1. MgZn7O8 in Cm, Zn vacancy, site 2a at 0.09 0 0.67, in the growth that favours it most: r²SCAN with HSE06 band edges formation energy ΔEf with the Fermi level at the center of the bandgap 3.95 eV